DSH run on Rb2AcBiS4 (space group P2/m), at 4 GPa finished: calculated band gap = 3.17 eV
rVV10 run on Hg3As2I2 (space group P-1), on the lattice of Hg3Sb2I2 (remark: doubtful: it relaxed to a cell whose proportions differ from the given one's by over 8%) finished: calculated band gap = 0.00 eV